NbIr (P4/mmm), calcium on the niobium site, substitution level 1/16 / GGA-PBEsol / N(E) within ~0.4 eV of EF 0.836 states/eV per atom